[GGA-PBEsol] tetragonal C1 Sb2 Sc4 (I4/mmm), Sn_Sb center, sublattice concentration 1/10: N(E) within ~0.4 eV of EF = 0.710 states/eV per atom
[r2SCAN+rVV10] BaNiRuGe2 (I-4m2), (100) surface, 6.1 Å film (remark: doubtful): electron work function = 3.41 eV
[PBEsol+DMFT] tetragonal Fe1 Hf2 Ir1 (P4/mmm): largest lasting magnetic moment of any d shell in the paramagnetic regime = 0.869 μ_B, highest instantaneous on-site magnetic moment of the d electrons = 1.847 μ_B
[BEEF-vdW] monoclinic Fe2 Ni3 Pt4 (C2/m): magnetic moment per atom = 1.03 μB/atom
[r²SCAN] trigonal Al1 Co2 Si2 (P-3m1), Ge_Co center, sublattice concentration 1/12: substitutional energy = 3.18 eV
[PET-OMat-S (machine-learned potential)] rhombohedral Na1 Rh1 Se2 (R-3m): average volume per atom = 20.9 Å³ per atom
[r²SCAN] trigonal In1 Sb2 Zn2(11-20) surface (P-3m1), 8.6-Å-thick slab: mean nearest-neighbour distance = 2.738 Å, slab thickness between the outermost nuclei = 7.312 Å, shortest interatomic distance = 2.581 Å
[PET-MAD-S 1.6 (machine-learned potential)] tetragonal Ag1 Cu5 Pd2 (I4/mmm), Au_Cu center (next to 2 Ag, 6 Cu and 4 Pd), sublattice concentration 1/20: substitutional energy = 0.03 eV
[DFT-LDA] Ti2Si (P31m): N(E) within ~0.4 eV of EF = 0.755 states/eV per atom
[HSE] Sc3Ru2NiSn3 (P-62m) (remark: doubtful: it includes the strain energy of another functional's geometry): E_form = -0.69 eV/atom
[r²SCAN] rhombohedral Co3 Ga3 Ge1 (R-3m), V_Ga^0 center, 28-atom supercell: N(E) within ~0.4 eV of EF = 0.425 states/eV per atom, degree of spin polarisation around EF = 15.00 %, total spin magnetic moment of the cell = 5.558 μ_B, largest local magnetic moment (spin contribution) = 0.550 μ_B
[r²SCAN] orthorhombic Cu3 Ni3 Sn2 (Pmmm), Co_Cu center (next to 2 Cu, 6 Ni and 4 Sn), sublattice concentration 1/12 (remark: doubtful): total spin magnetic moment of the cell = 1.925 μ_B, largest local magnetic moment (spin contribution) = 1.565 μ_B
[r²SCAN] L21 YAg2In(1 1 0) surface, 9.7-Å-thick slab: mean nearest-neighbour distance = 2.977 Å, slab thickness between the outermost nuclei = 7.573 Å, shortest interatomic distance = 2.965 Å
[HSE] triclinic Cu11 La1 Ni1 (P-1), V_Cu^0 center (next to 8 Cu and 2 Ni), 26-atom cell, chemical potentials of the pure elements (remark: doubtful: it includes the strain energy of another functional's geometry): ΔEf = 0.98 eV
[PET-OMat-S (machine-learned potential)] tetragonal Nb4 Pt5 (I4/mmm): elastic stiffness constant C44 = 104.5 GPa, maximum zone-centre vibrational frequency of the computational cell = 247.6 cm-1, Hill-averaged Poisson ratio = 0.339, longitudinal sound velocity vl (polycrystalline) = 4.643 km/s, vt (polycrystal) = 2.291 km/s, Debye temperature derived from elastic moduli = 299.9 K
[MACE-MPA-0 (machine-learned potential)] monoclinic Cd1 Cl1 O2 Sb1 (P2_1/m): incompressibility = 56 GPa
[HSE] Sn2ZrF8 (C2/m), sheet, 1 layer: calculated Eg = 5.73 eV
[DFT-LDA] triclinic As4 B2 Ga1 In1 (P1), Ga_In^0 center, 32-atom supercell: calculated largest energy gap near the Fermi level = 0.216 eV, calculated electronic gap between occupied and empty levels = 0.216 eV
[MACE-MPA-0 (machine-learned potential)] rhombohedral Au1 Mg4 Sn1 (R-3m), Zn_Mg center (10-fold site), sublattice concentration 1/16: substitutional energy = 0.39 eV
[HSE] NiVO4 (C2/c), (110) surface, 4.5 Å film: largest local magnetic moment (spin contribution) = 0.957 μ_B
[HSE] trigonal Cl6 Ge1 Tl1 V1 (P312), H_i^0 center, 27-atom supercell: calculated largest energy gap near the Fermi level = 1.042 eV, calculated electronic gap between occupied and empty levels = 0.356 eV, total spin magnetic moment of the cell = 7 μ_B, largest local magnetic moment (spin contribution) = 2.406 μ_B
[rMS-RPBEl] trigonal In1 Sb1 Sn1(11-20) surface (P3m1), 4.3-Å-thick slab: electron work function = 4.00 eV
[r2SCAN+SOC] monoclinic As1 Bi1 Sc4 Se2 (P2/m), V_Se^0 center (site 2 of 2), 32-atom supercell: N(E) within ~0.4 eV of EF = 0.492 states/eV per atom
[GGA-PBEsol] trigonal C2 Hf1 Sb2 Sc3 (P3m1), Ti_Sc center (site 2 of 3), sublattice concentration 1/12: N(E) within ~0.4 eV of EF = 0.439 states/eV per atom
[rVV10] W3VS4Se4 (Cm): N(E) within ~0.4 eV of EF = 0.343 states/eV per atom
[GGA-PBEsol] hexagonal In3 Mg3 Pd1 Rh2 (P-62m), Co_Rh center, sublattice concentration 1/6: substitutional energy = 1.42 eV
[HSE] monoclinic Cd1 O4 Rb2 Zn2 (C2/m), H_i^0 center, 36-atom supercell: calculated largest energy gap near the Fermi level = 2.472 eV, calculated electronic gap between occupied and empty levels = 0.000 eV
[r²SCAN] monoclinic Al1 Cu1 S1 Se1 (Cc), As_S center, sublattice concentration 1/10: substitutional energy = 2.16 eV
[GGA-PBEsol] CdHgMg4S4Se2 (Pm): average electron effective mass = 0.15 m_e
[PBEsol+D3(BJ)] rhombohedral B2 Ba1 O7 Sb2 (R32): average electron effective mass = 0.61 m_e
[OFR2] tetragonal As1 Ce1 O1 Ru1 (P4/nmm): N(E) within ~0.2 eV of EF = 0.884 states/eV per atom, degree of spin polarisation around EF = 69.31 %, largest local magnetic moment (spin contribution) = 0.622 μ_B
[HSE] MgPd2As (Pnma), (001) surface, 8.4 Å film (remark: doubtful: it includes the strain energy of another functional's geometry): surface formation energy = 1.02 J/m2